Computed values

PBEsol ΔSCF on HSE06 geometries run on HfO₂-covered Si(001), O atom (bonded to 2 Si at 1.64 Å with an angle of 157°; 1.6 Å from the defect's centre; 0.2 Å into the Si from the interface) at a Si dangling bond (backed by two Si and one O) (charge 0; spin moment 1 μB; 0.6 Å into the Si from the interface) in a stack (remark: atoms' shifts narrowly missed their lab check; one small model of the interface; the mean of any spin-split line) finished: O 1s binding energy shift with respect to the same atom without the defect = -0.11 eV
HSE06 ΔSCF on r2SCAN geometries run on amorphous multicomponent oxide with In, Ga and Zn cations in a mole ratio of 2:2:1, O atom (neighbours Ga at 1.83 Å (which has 4 O), Ga at 1.87 Å (4 O), In at 2.32 Å (6 O)), sample 1, generated by quenching, no defect introduced (remark: not checked against measurements; a learned potential made the glass) finished: E_B(O 1s) − ⟨E_B(O 1s, defect-free film)⟩ = 0.01 eV
LAK ΔSCF on r2SCAN geometries run on Ga₂O₃ with an amorphous structure, O atom (of a hydroxyl; neighbours Ga at 2.01 Å (which has 5 O), Ga at 2.07 Å (5 O); H at 0.974 Å; 0.97 Å from the defect) at interstitial H (charge +1; as a hydroxyl; nearest metals Ga at 2.5 Å, Ga at 2.6 Å, Ga at 2.6 Å, Ga at 3.2 Å and Ga at 3.3 Å) (remark: a learned potential made the glass; without the cell's charged background, about 0.2 eV higher per unit of positive charge) finished: E_B(O 1s) − ⟨E_B(O 1s, defect-free film)⟩ = 1.30 eV
HSE06 ΔSCF on r2SCAN geometries run on amorphous multicomponent oxide with In, Ga and Zn cations in a mole ratio of 1:3:2, O atom (of those within 4 Å) whose 1s level changes most at an O vacancy (charge +2) (remark: not checked against measurements; a learned potential made the glass; without the cell's charged background, about 0.2 eV higher per unit of positive charge; some sites include a lasting rearrangement of the glass) finished: mean O 1s core-level binding-energy shift over 19 sites (relative to the O mean in the defect-free film) = 0.34 eV, O 1s binding energy minus its mean over O atoms in the defect-free film, lowest of 19 sites = -0.68 eV, O 1s core-level shift (CLS) from the mean O 1s BE of the defect-free film, maximum across 19 sites = 0.92 eV, mean O 1s binding-energy shift of the 5 sites coordinated by 2 Ga and 1 Zn, referenced to the mean for O in the defect-free film = -0.03 eV, mean O 1s core-level binding-energy shift over the 3 sites bonded to 3 Ga (relative to the O mean in the defect-free film) = 0.46 eV, mean O 1s binding-energy shift of the 3 sites coordinated by 1 In and 2 Ga, referenced to the mean for O in the defect-free film = 0.56 eV
LAK ΔSCF on r2SCAN geometries run on amorphous In-Ga-Zn oxide (In:Ga:Zn = 4:2:3), O atom (neighbours Zn at 1.94 Å (which has 4 O), Ga at 2.06 Å (5 O), Zn at 2.12 Å (5 O), In at 2.30 Å (5 O); 3.25 Å from the defect) at an O vacancy (charge 0; the missing O was bonded to 3 In and 1 Zn; nearest metals In at 1.8 Å, Zn at 1.8 Å, In at 2.5 Å, In at 3.1 Å and Zn at 3.6 Å) (remark: not checked against measurements; a learned potential made the glass) finished: E_B(O 1s) − ⟨E_B(O 1s, defect-free film)⟩ = -0.30 eV
r2SCAN ΔSCF on HSE06 geometries run on interface model of orthorhombic HfO₂(100) on a-SiO₂, O atom (bonded to 2 Si at 1.60 to 1.63 Å with an angle of 138°; 2.0 Å into the amorphous SiO2 from the interface) in a stack (remark: atoms' shifts narrowly missed their lab check; one small model of the interface; includes this model's interface dipole) finished: O 1s binding energy shift with respect to the average peak position within the orthorhombic HfO₂ = 1.09 eV
HSE06 ΔSCF on r2SCAN+rVV10 geometries run on Si(100)-(2×1), with one OH and one H on each dimer, and every OH on the same side of the row, O atom (in C2H4O; bonded to C, and to Si of the surface) of reacted MeCHO (inserted into a surface Si-Si bond), coverage 0.85 per nm² (remark: not checked against measurements; other products may be lower) finished: core-level O 1s binding-energy shift (relative to O bonded to C in gaseous MeCHO) = -2.38 eV
r2SCAN ΔSCF on r2SCAN+rVV10 geometries run on Mo(110) with half a monolayer of O adsorbed at three-fold hollows in a (2×1) pattern, O atom (bonded to H and C; donating an H bond to O) of intact adsorbed HCOOH, surface coverage 0.89 nm⁻² (remark: not checked against measurements; at best metastable, as a reacted form is lower) finished: ΔBE(O 1s) vs. O bonded to H and C in HCOOH(g), bare-surface work function added = -2.37 eV, initial-state part of the O 1s shift (relative to O bonded to H and C in gaseous HCOOH, after adding the adsorbate-free surface's work function) = 1.08 eV, final-state (screening) part of the O 1s shift (relative to O bonded to H and C in gaseous HCOOH, after adding the adsorbate-free surface's work function) = -3.45 eV
r2SCAN ΔSCF run on α-quartz SiO2 (P3221), Hf on Si's site, charge 0, atom: O with 2 Si at 1.62 to 1.63 Å, 3.4 Å from the defect (remark: such values missed their lab check) finished: ΔE_B(O 1s) relative to the perfect crystal = 0.09 eV, initial-state contribution to the O 1s core-level shift relative to the perfect crystal = 0.17 eV, core-hole screening component of the oxygen 1s XPS chemical shift vs. the defect-free crystal = -0.08 eV
r2SCAN ΔSCF run on amorphous InGaZnO4, O atom (neighbours Zn at 2.02 Å (which has 4 O), In at 2.13 Å (5 O), In at 2.14 Å (6 O), In at 2.27 Å (6 O)), defect-free, quenched sample 2 (remark: not checked against measurements; a learned potential made the glass) finished: E_B(O 1s) − ⟨E_B(O 1s, defect-free film)⟩ = 0.21 eV
r2SCAN ΔSCF on HSE06 geometries run on interface model of orthorhombic Hf₀.₅Zr₀.₅O₂(100) on a-SiO₂, O atom (bonded to 1 H at 0.96 Å, 1 Si at 1.67 Å and 1 Zr at 2.32 Å; bonded to the added H; 0.9 Å into the amorphous SiO2 from the interface) at interstitial H (charge +1; 1.4 Å into the amorphous SiO2 from the interface) in a stack (remark: atoms' shifts narrowly missed their lab check; one small model of the interface; the alloy is an ordered stand-in) finished: O 1s binding energy shift with respect to the same atom without the defect = 3.37 eV
r2SCAN ΔSCF run on wurtzite zinc oxide (No. 186), Al substituting for Zn, charge +1, atom: O with 1 Al at 1.79 Å and 3 Zn at 2.05 to 2.06 Å, 1.8 Å from the defect (remark: such values missed their lab check) finished: ΔE_B(O 1s) relative to the perfect crystal = 1.01 eV, initial-state contribution to the O 1s core-level shift relative to the perfect crystal = 0.76 eV, core-hole screening component of the oxygen 1s XPS chemical shift vs. the defect-free crystal = 0.25 eV
PBEsol ΔSCF on r2SCAN geometries run on cubic yttrium oxide, F substituting for O, charge +1, atom: O with 4 Y at 2.18 to 2.35 Å, 4.6 Å from the defect (remark: such values missed their lab check) finished: ΔE_B(O 1s) relative to the perfect crystal = 0.44 eV
PBEsol ΔSCF on HSE06 geometries run on SiO₂-covered Si(001), O atom (bonded to 1 P at 1.61 Å and 1 Si at 1.61 Å with an angle of 173°; bonded to the added P; 3.8 Å into the amorphous SiO2 from the interface) at a Si dangling bond (backed by three O) with P in place of the Si (charge 0; 3.1 Å into the amorphous SiO2 from the interface) in a stack (remark: atoms' shifts narrowly missed their lab check; one small model of the interface) finished: O 1s binding energy shift with respect to the same atom without the defect = 0.02 eV, O 1s core-level shift in the initial-state approximation, with respect to the same atom in the absence of the defect = 0.30 eV, final-state (screening) contribution to the O 1s binding energy shift relative to the same atom in the defect-free structure = -0.28 eV
PBEsol ΔSCF on r2SCAN+rVV10 geometries run on monoclinic HfO₂(-111) fluorinated to 18.3 F atoms/nm², O atom (bonded to Ru; one of 3 alike) of intact adsorbed RuO4, surface coverage 0.76 nm⁻² (remark: not checked against measurements; the surface is metastable, as it has a lower form; a bond of the surface opens; less sure, as electrons probably drifted into a level that the hole pulls down) finished: O 1s core-level shift (CLS) from the line of O bound to Ru in gas-phase RuO₄ = -0.36 eV
r2SCAN ΔSCF run on amorphous multicomponent oxide with In, Ga and Zn cations in a mole ratio of 2:1:1, O atom (neighbours Ga at 1.85 Å (which has 4 O), In at 2.14 Å (5 O), In at 2.16 Å (4 O), In at 2.62 Å (6 O); 2.67 Å from the defect) at interstitial H (charge -1; as H on metal; nearest metals In at 1.9 Å, In at 1.9 Å, In at 2.9 Å, Zn at 3.3 Å and Ga at 3.4 Å) (remark: not checked against measurements; a learned potential made the glass; usually not the lowest form at this charge; without the cell's charged background, about 0.2 eV higher per unit of positive charge) finished: E_B(O 1s) − ⟨E_B(O 1s, defect-free film)⟩ = 0.07 eV